Calculated properties

compound & symmetry & system & functional & remark & result \\
\hline
α-gallium nitride & - & F$_{\mathrm{N}}$–P$_{\mathrm{N}}$ center, +1 charge state, S = 1/2, symmetry close to C1 & DD-PBE0 on HSE06 geometries & this charge is never the stable one & sum of F atomic spin populations 0.11 electrons; sum of Ga atomic spin populations 0.54 electrons; sum of N atomic spin populations 0.33 electrons; sum of P atomic spin populations 0.03 electrons \\
monoclinic HfO2 & P21/c & S on O's site next to interstitial F, charge 0, spin 1/2, on the O site with 3 Hf at a mean 2.08 Å, about C1 symmetry & PBEsol on HSE06 geometries & this charge is never the stable one & sum of F atomic spin populations 0.02 electrons; sum of Hf atomic spin populations 0.06 electrons; sum of O atomic spin populations 0.46 electrons; sum of S atomic spin populations 0.47 electrons \\